Crystal	Symmetry	System	Functional	Result
NbMo2	P-3m1	under +1.5% shear between [1-100] and [0001]	PET-OMat-S (machine-learned potential)	lowest zone-centre optic mode frequency (negative when imaginary) 196.6 cm-1
fluorite-type nickel disilicide	-	+1.5% biaxial strain parallel to (001), zero out-of-plane strain	GFN1-xTB (tight binding)	lowest zone-centre optic mode frequency (negative when imaginary) 153.7 cm-1
platinum dialuminide (PtAl2)	I4/mmm	-3% biaxial strain parallel to (001), zero out-of-plane strain	EAM (force field)	lowest zone-centre optic mode frequency (negative when imaginary) 170.4 cm-1
ZrVN2	Pmmn	-	PET-OMat-S (machine-learned potential)	lowest zone-centre optic mode frequency (negative when imaginary) 176.9 cm-1
RuCuAl	F-43m	-3% biaxial strain in the (111) plane	DFT (PBE)	lowest zone-centre optic mode frequency (negative when imaginary) 212.7 cm-1
Li2TaSbO6	R3	-	DFT (PBEsol)	lowest zone-centre optic mode frequency (negative when imaginary) 169.4 cm-1; average high-frequency dielectric constant 4.634; zero-frequency electronic refractive index (directional average) 2.153; n_e − n_o 0.051
AuCu3-type YSn3	-	-2.4% axial strain in the [111] direction	DFT (PBEsol)	lowest zone-centre optic mode frequency (negative when imaginary) 75.88 cm-1
ScGaAlN3	P3m1	-	PET-MAD-S 1.6 (machine-learned potential)	lowest zone-centre optic mode frequency (negative when imaginary) 139.9 cm-1